Formula  Space group  Case  Functional  Remark  Result
clean Cu(111) surface  -  C atom (bonded to 3 F, and to Cu of the surface) of intact adsorbed CF3, areal coverage of 1.14 per square nanometer  r²SCAN+rVV10  -  C–F bond length 1.37 Å; carbon–copper bond distance to the surface 1.97 Å; vertical distance above the highest heavy atom of the adsorbate-free surface 2.1 Å
Hf0.5Zr0.5O2:Sn (Pca2₁, Sn on 18.8% of cation sites)  -  zero external stress, random alloy modelled by one Hf13Zr13Sn6O64 SQS  r²SCAN+rVV10  -  mean Born dynamical charge of Sn 4.53 e; mean Born dynamical charge of Hf 5.21 e; mean Born dynamical charge of Zr 5.30 e; mean Born dynamical charge of O -2.56 e
gas-phase reaction TeH(SiMe3) → Te + SiHMe3  -  -  r²SCAN-D4//PBE0-D3(BJ)  not checked against measurements; spin-orbit coupling is treated only roughly  298 K reaction enthalpy 171.1 kJ/mol
hydroxylated (111) surface of bixbyite-type In2O3, bearing 3.4 bridging OH groups per square nanometre  -  reaction OH* + CF3COOH → O2CCF3* + H2O (surface group's replacement), 1.78 nm² supercell  RPBE//r²SCAN+rVV10  not checked against measurements; the product isn't quite the equation's  energy change on going from the separated reactants to the separated products -0.28 eV; reaction energy to the adsorbed product state, referenced to the separated reactants, before desorption -0.54 eV; E_des of the gaseous product 0.27 eV
O-precovered Ru(0001) (0.25 ML, hcp sites, 2×2)  -  C atom (in C2H6NSi; bonded to 3 H and N; one of 2 alike) of reacted SiH3(NMe2) (split into C2H7NSi (on Ru) and 2 × H (on Ru)), areal coverage of 0.99 per square nanometer  RPBE ΔSCF on r²SCAN+rVV10 geometries  its lab check passed, but had no case like this; other products may be lower; the hole is probably overscreened in this small cell  C 1s BE (vs. EF, one-point calibration to experiment) 286.02 eV
amorphous In-Ga-Zn oxide (In:Ga:Zn = 3:1:1)  -  O atom (bonded to 2 In and 1 Ga; 2.14 Å from the defect) at interstitial H (charge -1; as a hydroxyl; nearest metals Ga at 2.3 Å, In at 2.5 Å, In at 2.5 Å, In at 2.8 Å and Ga at 2.9 Å)  r2SCAN  not checked against measurements; a learned potential made the glass; it may ionize in a larger cell; metals trap two of the electrons, and in HSE06 such forms are almost never as stable as charge +1; includes a lasting rearrangement of the glass; without the cell's charged background, about 0.2 eV higher per unit of positive charge; with the core hole its sign may differ  initial-state O 1s core-level binding energy shift relative to the O average in the defect-free film -0.51 eV; change in the atom's initial-state O 1s binding energy on introducing the defect -0.45 eV
ruthenium–tin neutral-atom pair in isolation  -  classical trajectories on the repulsive branch of the lowest potential curve found, at the stated c.m. energy  scalar-relativistic ωB97M-V  not checked against measurements  momentum-transfer cross section at 100 eV 5.28 Å²; momentum-transfer cross section at 300 eV 3.39 Å²; momentum-transfer cross section at 1000 eV 1.89 Å²; momentum-transfer cross section at 3000 eV 1.04 Å²
amorphous form of InGaZnO4  -  In atom (neighbours O at 2.00, 2.07, 2.09 and 2.16 Å; nearest metal Zn at 3.13 Å; 2.24 Å from the defect) at an O vacancy (charge +2; the missing O was bonded to 2 In and 1 Zn; nearest metals Zn at 2.1 Å, In at 2.2 Å, In at 2.4 Å, Ga at 3.1 Å and Ga at 3.4 Å)  r²SCAN ΔSCF  not checked against measurements; a learned potential made the glass; without the cell's charged background, about 0.2 eV higher per unit of positive charge  In 3d core-level binding energy shift relative to the In average in the defect-free film 0.40 eV
the reaction Ir(C2H5)(CO)3* → Ir(CO)3* + C2H5* on Ir(111)  -  -  harmonic transition-state theory on optB88-vdW//rev-vdW-DF2  the same calculation in rev-vdW-DF2 missed its lab check on barriers; the barrier may be far too high, as the path may not begin at the reactant's lowest pose  log10 kb (s⁻¹ per site, unit coverages) at 300 °C -0.7
surface product of Mo(NMe2)4 + O-H* → O-Mo(NMe2)3* + NHMe2 on a-Al2O3 with 7.2 OH sites per square nanometer  -  reaction Mo(NMe2)3* + H2 → MoH(NMe2)2* + HNMe2, in-plane cell area 1.11 nm², pressure of the gas 10 Pa  transition-state theory on r²SCAN+rVV10  not checked against measurements; a spin crossing wasn't calculated; a structure isn't fully relaxed; its electronic state is in doubt; one patch of a glass that a learned potential made; the path was followed in a higher electronic state; the precursor's own reaction is doubtful; the slab has a lower form  Arrhenius Ea of the reaction from the adsorbed state at 250 °C 0.57 eV; log10 of the prefactor of the reaction from the adsorbed state in s⁻¹ at 250 °C 11.5; log k (base 10, k in s⁻¹) for the surface reaction from the adsorbed state at 250 °C 6.0
4H-SiC  P63mc  interstitial O, 4H polytype, charge -1, spin 1/2, about Cs symmetry, nucleus: C with 4 Si at 1.89 to 1.90 Å, 3.52 Å from the atom with the most spin, mean of 2 alike  r²SCAN on HSE06 geometries  this charge is never the stable one; probably depends on the cell's size  N↑ − N↓ in the atom's Voronoi cell 0.008 electrons
clean monoclinic HfO2(-111) surface  -  Hf atom (bonded to 3 N and 5 C, and to 2 O of the surface) of intact adsorbed HfCp(NMe2)3, areal coverage of 0.76 per square nanometer  r²SCAN+rVV10  -  Hf-N bond length (min) 2.11 Å; longest Hf–N bond length 2.34 Å; Hf-C bond length (min) 2.52 Å; longest Hf–C bond length 2.62 Å; distance from Hf to the nearest surface O atom 2.16 Å; maximum Hf–O bond distance to the substrate 2.52 Å
gas-phase reaction GeCl3(NMe2) → GeCl3 + NMe2  -  -  ωB97M(2)//PBE0-D3(BJ)  not checked against measurements  DH_298 (bond dissociation enthalpy) 314.9 kJ/mol
isolated Ge adatom on the clean p(2×2) buckled-dimer Si(100) surface  -  -  rev-vdW-DF2  the same calculation in r2SCAN+rVV10 missed its lab check on barriers; probably depends on the cell's size  lowest-barrier direction's hop activation energy 0.489 eV; Ed (hopping, second easiest direction) 0.845 eV
polar o-Hf0.5Zr0.5O2 with 6.25% of the cations replaced by Sr and 3.12% of the O sites left vacant as compensation  -  (111) film, -2% biaxial strain, one Hf15Zr15Sr2O62 SQS  r²SCAN+rVV10  -  mean atomic charge of Sr from Bader analysis 1.60 e; mean atomic charge of Hf from Bader analysis 2.72 e; mean atomic charge of Zr from Bader analysis 2.67 e; mean atomic charge of O from Bader analysis -1.36 e
the aqueous cleavage of the Y-O bond of YF2(H2O)-OY(OH)2(H2O) (a cluster model of Y2O3) by HF with H3O⁺  -  3 further explicit waters, etchant at 1 mol/L, its parts already together, a path on which the metal first binds the new group  ωB97M-V/C-PCM//B3LYP-D4  this method missed its lab check; the metal has fewer neighbors than in many solids, so may react far more easily than its film; the metal may hold too few waters; ωB97M-V's barriers on metals are below measured ones; forms with a further bridge, which can be much lower, were left out  overall free-energy barrier ΔG‡ (25 °C, largest climb from the reactants or any earlier minimum) 56.6 kJ/mol; log10 of the reaction rate per bond in 1/s from the Eyring equation at 25 °C with the preassociated etchant complex at 1 M 2.9